First-principles data

PbHo2S4 (Pnma) | r2SCAN | F_vib including zero-point energy at 50 K: 29 meV/atom | F_vib including zero-point energy at 100 K: 24 meV/atom | F_vib including zero-point energy at 200 K: 1 meV/atom | F_vib including zero-point energy at 298 K: -32 meV/atom | F_vib including zero-point energy at 600 K: -177 meV/atom | F_vib including zero-point energy at 1000 K: -429 meV/atom
triclinic ZnIn2TeSe3 (P1), electron transport | r2SCAN+SOC | Seebeck coefficient (1e+18 cm⁻³ doping, 900 K): -404 μV K⁻¹ | Seebeck coefficient (1e+19 cm⁻³ doping, 900 K): -218 μV K⁻¹ | Seebeck coefficient (1e+20 cm⁻³ doping, 900 K): -100 μV K⁻¹
MgIr3Si7 (R-3c) | r2SCAN | rms atomic displacement of magnesium per Cartesian direction at 0 K: 0.068 angstrom | rms atomic displacement of iridium per Cartesian direction at 0 K: 0.026 angstrom | rms atomic displacement of silicon per Cartesian direction at 0 K: 0.047 angstrom
cubic ZnTa2N4 (Fd-3m) | r2SCAN+SOC (remark: The undoped crystal's own electrons and holes change the coefficient by 10 μV/K or more up to 10¹⁸ per cm³ at 600 K and up to 10¹⁹ at 900 K, and the second set's often at heavier doping and lower temperature too. Those values, of which some even have their sign reversed, hang on the gap, and on giving electrons and holes the same relaxation time. r2SCAN usually makes a gap too narrow. HSE06 gives these bands a gap of 1.10 eV) | intrinsic Seebeck coefficient at room temperature with DOS scattering: -737 μV K⁻¹ | intrinsic Seebeck coefficient at 600 K with DOS scattering: -451 μV K⁻¹ | intrinsic Seebeck coefficient at 900 K with DOS scattering: -329 μV K⁻¹